According to PBE+U, cubic perovskite PbZrO₃ (remark: doubtful) has a hole conductivity effective mass (directional harmonic mean) of 1.624 m0.
According to PW91, InGaAlN₃ (P3m1) (remark: doubtful: it includes the strain energy of another functional's geometry) has an E_f of -0.54 eV/atom.
According to PBE, PdAg₄Cd₂In (R-3m) (pressure: 3 GPa) has a calculated band gap of 0.00 eV.
According to PBEsol, HfO₂ (Pca2₁) (uniaxially strained by +2% along [100]) has an a-axis length of 5.309 Å, a b-axis length of 4.967 Å, a lattice constant c of 5.003 Å, a density of 10.60 g/cc, a mean NN distance of 2.052 Å and a min. Hf–1NN distance of 2.024 Å. In the lab, unstrained HfO2 (phase not stated) shows a density of 10.108 g/cm³ (X-ray diffraction).
At the PBE level, fluorite-type LaH₂ (Fm-3m) (+1.5% [001] uniaxial strain, lateral dimensions fixed) shows a min. optical phonon freq. at Γ (imag. as negative) of 769.3 cm-1.
At the HSE06@PBE level, a sheet of WTe2 (+0.8% uniaxial strain in its plane, at right angles to a shortest lattice vector) (remark: doubtful: the step to a band edge, which was taken from another method's bands, may not hold here) shows an E_vac − E_CBM of 3.10 eV.
At the PBE+D3 level, In3Ga2P4As (R3m) (at 4 GPa) shows a hole conductivity effective mass (directional harmonic mean) of 0.151 m0.
At the PBEsol level, Pb2LaNbO6 (Fm-3m) shows an atomic volume of 15.8 Å³ per atom.
According to PBE, PbHfO₃ (Pnma) has an energy relative to the Pm-3m phase of -26.82 meV atom⁻¹.
At the PBEsol level, W₄FeNiB₄ (C2/m) (-3% (100) biaxial strain) shows a mean density of states in a window of roughly ±0.2 eV centred on EF of 0.375 states/eV per atom, a strain-induced change in total energy of 42.05 meV atom⁻¹ and an avg. in-plane stress (+ = tension) of -22.75 GPa.
At the r2SCAN level, TiTaSi4 (P21/m) (P21/m order with 67% unlike pairs) shows a calculated band gap of 0.00 eV.
According to MACE-MPA-0 (machine-learned potential), rock-salt AgCl (Fm-3m) (+1.6% biaxial strain in the (111) plane) has a strain-induced change in total energy of 1.091 meV atom⁻¹ and an avg. in-plane stress (+ = tension) of 0.500 GPa.
At the PBE level, a 2D sheet of ZrTe₂ (under an in-plane biaxial strain of +3%) shows a mean NN distance of 2.937 Å, a thickness t measured between outermost atomic centres of 3.482 Å, a min. Zr–1NN distance of 2.937 Å and a longest Zr bond length in the first coordination shell of 2.937 Å.
According to r2SCAN, hcp Y (+2.4% (0001) biaxial strain) has a mean density of states in a window of roughly ±0.2 eV centred on EF of 1.838 states/eV per atom, a ⟨vF⟩ of 2.899 10⁵ m/s, a strain-induced change in total energy of 10.69 meV atom⁻¹ and an avg. in-plane stress (+ = tension) of 2.156 GPa.
According to LDA, InB₅N₄P₂ (P3m1) has a mean density of states in a window of roughly ±0.4 eV centred on EF of 0.260 states/eV per atom.
At the SCAN level, Li₆CdO₄ (P4₂/nmc) (same cell size and shape as Li₆ZnO₄) shows a calculated band gap of 3.68 eV.
At the vdW-DF-cx level, RuNiSi₄ (R-3m) shows an atomic volume of 14.2 Å³ per atom.
At the LDA level, LaCo₂As₂ (I4/mmm) (+1.5% (001) biaxial strain) (remark: doubtful: it includes the strain energy of another functional's geometry) shows a strain-induced change in total energy of 10.97 meV atom⁻¹.
At the PBEsol level, TaNbO₅ (P2/m) (-1.5% (010) biaxial strain) shows an atomic volume of 12.0 Å³ per atom.
At the PBE level, Nb₅C₂N₃ (R-3m) (remark: doubtful) shows a mean density of states in a window of roughly ±0.2 eV centred on EF of 0.413 states/eV per atom.
At the PBEsol level, MgSn2O5 (Cmcm) shows an atomic volume of 13.1 Å³ per atom.
According to LDA, Hf₂Ti₃CN₄ (C2/m) (+2% (100) biaxial strain) has a longest N bond length in the first coordination shell of 2.234 Å and an out-of-plane strain normal to (100) of -0.942 %.
According to r2SCAN, Mn₃RhN (Pm-3m) (pressure: 3 GPa) has an atomic volume of 10.2 Å³ per atom.
According to r²SCAN+D3(BJ), PbBr4 (P-43m) (on the lattice of SnBr4) has a mean NN distance of 2.557 Å and a mean distance between the lead site and the 4 closest atoms of 2.557 Å.
According to r²SCAN+rVV10, NiSc₂O₄ (I4/mmm) has a net magnetic moment μ of 0.27 Bohr magnetons per atom.
At the SevenNet-0 (machine-learned potential) level, TlCuO (Cmme) (remark: doubtful: it relaxed to a cell whose proportions differ from the given one's by over 8%) shows an atomic volume of 20.1 Å³ per atom.
According to PBEsol, KScHf₂O₆ (Amm2) has a calculated band gap of 3.45 eV.
At the PBE level, Si₃Sn (P-4m2) (-0.8% (001) biaxial strain) (remark: without LO-TO splitting) shows a maximum zone-center phonon frequency (no LO-TO splitting) of 450 cm-1.
At the r2SCAN level, BaZnF4 (Cmc21) shows an E_f of -3.41 eV/atom.
According to WC, Ru₂Ni (P6₃/mmc) (remark: doubtful: it includes the strain energy of another functional's geometry) has an E_f of 0.10 eV/atom.
At the GW (G₀W₀@PBE) level, fluorite-type SrF₂ (+0.8% (110) biaxial strain) shows a calculated min. direct gap of 10.24 eV.
At the MACE-MPA-0 (machine-learned potential) level, LaBaAlTiO6 (F-43m) (remark: without LO-TO splitting) shows a maximum zone-center phonon frequency (no LO-TO splitting) of 736 cm-1.